Calculations on the (10-11) surface of Th5Bi3 (space group P63/mcm) (ending in 2 Th over Bi) with r²SCAN+rVV10 yield an electron work function of 3.3 eV.
Calculations on iron(III) fluoride(111) (space group Pm-3m) (terminated by half a layer of F over Fe) with r²SCAN+U yield an energy of filled surface states above the top of the valence band of 1.78 eV and an isotropic surface stress f (tensile positive) of 0.2 N/m.
Calculations on a V_{Tl} center in TlNdS2 (space group R-3m) with HSE06 (remark: 4f levels left out) yield an acceptor ionization energy (0/-) of 0.00 eV and a trap depth Ec − Et (0/-) of 2.16 eV.
With r²SCAN+rVV10, we obtain for vanadium oxytrifluoride (space group Pc) an interlayer spacing in the crystal of 4.52 angstrom and a shortest interatomic distance between layers of 2.84 angstrom.
Calculations on LuNi4Cd(111) (space group F-43m) (terminated by 3 Ni over Lu) with r²SCAN yield an electron work function of 4.8 eV.
With r²SCAN, we obtain for the (101) surface of BaIrIn4 (space group Pmma) (ending in In over Ba and, on the other side, ending in Ba over In) a γ_avg of 0.86 J m-2 and an isotropic part of the mean tensile surface stress of 0.7 N/m.
Calculations on Sc_{Si}-C_{i} in 4H-silicon carbide (space group P63mc) with HSE06 (remark: Sc_Si–C_i(+3) can rearrange into a lower defect; Sc_Si–C_i(+3) may not be converged) yield a trap level Et − Ev (3+/+) of 0.07 eV and a trap depth Ec − Et (3+/+) of 3.07 eV.
Calculations on Sr on Ag's site in AgCuHgSiSe4 (space group I-4) with DD-RSH-CAM (remark: further charges may be stable) yield a trap level Et − Ev (+/0) of 1.12 eV and a donor ionization energy (+/0) of 0.00 eV.